Calculated properties

beta-Si₃N₄, N antisite on the Si site (N_{Si}), total spin moment of 1 μB in the +2 charge state and 0 μB in the +1 charge state by HSE (remark: a lower electronic state was found; such energies were too low in their lab check) -> vertical emission energy if radiative (electron capture at charge +2) 4.04 eV, vertical photoionization energy (hole release from charge +2) 1.73 eV